Simulation summary

Formula, Symmetry, Case, Functional, Remark, Substitution energy E_sub [eV]
delta-SnAu, P63/mmc, "Ta dopant on a Sn site (Ta_Sn), 1 in every 16 substituted", SevenNet-0 (machine-learned potential), -, 1.7
ScRbTe2, R3m, "Se dopant on a Te site (Se_Te) (site 2 of 2), 1 in every 14 substituted", vdW-DF-cx, doubtful: it includes the strain energy of another functional's geometry, -0.6